DFT results

MgZnSe₂ (Pmma, no. 51) was studied in r2SCAN, where its lowest q = 0 optical phonon frequency ν_opt (minus sign if imaginary) equals 36.41 1/cm, its lattice thermal conductivity (κ_xx + κ_yy + κ_zz)/3 at 300 K equals 3.550 W/(m·K) and its Tr(κ_L)/3 at 300 K with zero isotopic mass variance equals 3.632 W/(m·K).